We ran SevenNet-l3i5 (machine-learned potential) on the (11-20) surface of CdScInO4 (space group R3m) (5.2 Å film) and found that its E_surf is 0.97 J/m^2.
When the (110) surface of gamma-CuBr (space group F-43m) (15.8 Å film) is calculated with PBEsol, the E_surf is -0.02 J/m^2.
We ran PBEsol on the tetragonal TiTaRu2(110) surface (space group P4/mmm) (t_film = 6.5 Å) and found that its E_surf is 2.62 J/m^2.
When the body-centered tetragonal In(101) surface (t_film = 16.6 Å) is calculated with PET-OMat-S (machine-learned potential), the E_surf is 0.25 J/m^2. When In (I4/mmm) is measured, the mean surface energy is 0.674 J/m² (high temperature, near melting point).